{"formula": "Ni0.938Sn0.062O", "sg": "Fm-3m", "case": "random alloy", "xc": "r2SCAN+U", "mean nearest-neighbour Ni–O distance [Å]": 2.11, "mean nearest-neighbour Sn–O distance [Å]": 2.32}